Calculated properties

Q: What does DD-RSH-CAM give for NaLiSiH6 [P312]?
A: The calculated width of the largest electronic gap close to EF is 4.877 eV and the calculated HOMO-LUMO energy gap ΔEHL is 4.877 eV.

Q: What does optB88-vdW give for Ti2B [C2/m]?
A: The atomic volume is 13 Å³ per atom.

Q: What does HISS give for Sr2RuRhO6 [R-3]?
A: The DOS near EF (about ±0.4 eV) is 0.000 states/eV per atom and the maximum site-projected spin moment is 1.850 μ_B.

Q: What does DFT-PBEsol give for the (100) surface of YHfSb [P4/nmm] (8.5 Å film)?
A: The electron work function is 3.8 eV.

Q: What does EAM (force field) give for Mo2WPt6Ni3 [Cmmm]?
A: The atomic volume is 14 Å³ per atom.

Task: estimate the r2SCAN+D4 result for a neutral vacancy on the Sr sublattice in Cs2SrMgBi2 [P-4m2] (24-atom cell).
Answer: total magnetic moment per cell 2 μ_B and maximum site-projected spin moment 0.258 μ_B

Q: What does r2SCAN+D3(BJ) give for neutral interstitial H in ZrSnS2Te2 [P-3m1] (24-atom cell, from the pure elements)?
A: The ΔEf is 0.7 eV.

Task: estimate the HSE12s result for the (010) Y6GeTe3Se2 surface [C2/m] (6.2 Å film).
Answer: electron work function 2.7 eV